DFT results

According to PBE+D3(BJ), S on a lattice site (SP) in phosphorus (P) (No. 64) (1/24 substitution) has a density of states within about 0.4 eV of the Fermi level of 0.161 states/eV per atom.